We ran r2SCAN on Ca<sub>2</sub>CdTeO<sub>6</sub> (R3) and found that its mean electron effective mass is 0.43 electron masses.
When In3AsS2Se4 (Cm) is calculated with rVV10, the mean electron effective mass is 0.14 electron masses.
When CuGa<sub>3</sub>P<sub>2</sub>Te<sub>2</sub> (P-4m2) is calculated with HISS (remark: doubtful), the mean electron effective mass is 0.24 electron masses.
We ran r2SCAN on half-Heusler VCoSn and found that its mean electron effective mass is 0.47 electron masses.